Crystal	Space group	System	Functional	Near-Fermi-level density of states (DOS, window half-width ≈ 0.2 eV) [states/eV per atom]	Mean carrier speed at the Fermi energy [10⁵ m/s]	DOS spin polarization near EF [%]	Largest atomic spin magnetic moment [Bohr magnetons]	Strain energy per atom [meV atom⁻¹]	Longitudinal stress in uniaxial tension (+) or compression (−) [GPa]
L12 PtNi3	Pm-3m	uniaxially strained by -1.5% along [110]	r²SCAN	1.187	2.997	-73.77	0.852	1.866	-4.235